Calculated properties

We ran r2SCAN meta-GGA on BaSrCaF6 [Imm2] and found that its mean distance from Sr to its 8 nearest neighbours is 2.519 Å.
When Sr2B2S5 [P1] is calculated with r2SCAN meta-GGA (remark: doubtful: the result may have an error that comes from the set-up or the analysis), the mean distance from Sr to its 8 nearest neighbours is 3.107 Å.